| Formula | Space group | Theory | Bulk modulus [GPa] |
|---|---|---|---|
| Rh2AuSi4 | R-3m | r2SCAN | 160 |
| CuNiCoF6 | C2/c | r²SCAN+U | 97 |
| RbBa2(N3)5 | P2/c | r2SCAN | 33 |
| Bi3NF6 | Pbcm | r2SCAN | 65 |
| YPt9In2 | P4/mmm | r2SCAN | 207 |
| CuAgZn5 | P4/mmm | r2SCAN | 98 |
| TeSe | P1 | r²SCAN+rVV10 | 23 |
| Sc2Pt4GeSi | Amm2 | r2SCAN | 181 |